NbW<sub>2</sub>Mo<sub>2</sub> (Fmm2), (001) plane strained biaxially by +1.5%, remaining dimensions unchanged
functional: PBE
density of states within about 0.2 eV of the Fermi level: 0.501 states/eV per atom
energy relative to the unstrained cell: 12.86 meV/atom
mean in-plane stress, positive in tension: 8.123 GPa

GaAl<sub>2</sub>P<sub>2</sub>As (Imm2)
functional: GFN1-xTB (tight binding)
volume: 22 Å³ per atom

Sc<sub>2</sub>Ge<sub>2</sub>Te<sub>5</sub> (P-3m1)
functional: rev-vdW-DF2
hole mass (harmonic mean over directions): 0.629 m_e

TiMoTe4 (P-6m2), +2.25% shear strain between [1-100] and [11-20]
functional: LDA (VWN)
density of states within about 0.2 eV of the Fermi level: 0.371 states/eV per atom

Li<sub>2</sub>FeCuO<sub>4</sub> (I-4m2), uniaxially strained by -1.5% along [001]
functional: PBE+U
net moment: 0.7 μB per atom

ordered Mg<sub>0.5</sub>Zn<sub>0.5</sub>Se (P3m1), uniaxially strained by +1.5% along [11-20]
functional: PET-OMat-S+D3(BJ) (machine-learned potential)
energy relative to the unstrained cell: 0.912 meV/atom
uniaxial stress, positive in tension: 0.794 GPa

Pb<sub>3</sub>Si<sub>5</sub> (C222)
functional: r2SCAN
density: 7.152 g/cm³
mean distance to the nearest neighbour: 2.630 Å
lattice constant a: 3.148 Å
lattice constant b: 6.678 Å
lattice constant c: 16.83 Å
mean distance from the Si site to its 6 nearest neighbours: 2.734 Å

rhombohedral BaTiO<sub>3</sub>, +1.5% equibiaxial strain in (0001)
functional: PBE
calculated smallest direct gap: 3.297 eV
measured: unstrained BaTiO3 (tetragonal, P4mm): smallest direct gap 3.05 eV (single crystal, 298 K, from k^2 extrapolation, optical absorption edge)

Li<sub>2</sub>Hg<sub>2</sub>Sn<sub>2</sub>Sb<sub>3</sub>As (Fmm2)
functional: r2SCAN
density of states within about 0.2 eV of the Fermi level: 0.193 states/eV per atom

ZnGeN<sub>2</sub> (Pmn2<sub>1</sub>)
functional: AM05
remark: doubtful: so small a gap may close between the k-points
calculated band gap: 0.0 eV
measured: ZnGeN2 (Pna21): band gap 3.2 eV

PbTiO<sub>4</sub> (Cmmm)
functional: SevenNet-0+D3(BJ) (machine-learned potential)
energy of formation: -2.0 eV per atom

CuBr (F-43m), using the CuCl cell parameters
functional: PBE
Poisson's ratio (Hill average): 0.480
longitudinal speed of sound in a polycrystal: 4.068 km/s
transverse speed of sound in a polycrystal: 0.789 km/s
elastic Debye temperature: 98.74 K
measured: unstrained CuBr (F-43m): longitudinal speed of sound 3.33 km/s (single crystal, low temperature, resonant Brillouin scattering), Debye temperature 207 K (300 K)

PdNi<sub>3</sub>Ge<sub>4</sub> (Pm), uniaxially strained by -1.6% along [100]
functional: PBE
volume: 14 Å³ per atom

KNaPt₄Se₃S₃ (Cm)
functional: PET-OMAD-S+D3(BJ) (machine-learned potential)
volume: 21 Å³ per atom

HfMo<sub>2</sub>SnS<sub>8</sub> (C2/m)
functional: PBEsol
density of states within about 0.4 eV of the Fermi level: 0.505 states/eV per atom

PbSi<sub>4</sub>C<sub>7</sub> (P-6), using the GeSi<sub>4</sub>C<sub>7</sub> cell parameters
functional: LDA
calculated smallest direct gap: 0.181 eV